ordered Cs0.5Rb0.5Hf2Zr2N5 (Pm); r²SCAN; theoretical electronic band gap: 0.00 eV